Task: estimate the MGGAC result for a (101)-cut slab of Mg₅Y (thickness ≈ 13 Å, indexed as {301} in the underlying tetragonal cell).
Answer: E_vac − E_F 3.58 eV